Simulation summary

PET-MAD-S 1.6 (machine-learned potential) run on Ga3Al2AsNP3 (space group #20), ε_biax = +1.5% in the (001) plane finished: energy relative to the unstrained cell = 3.820 meV/atom, mean in-plane stress, positive in tension = 2.158 GPa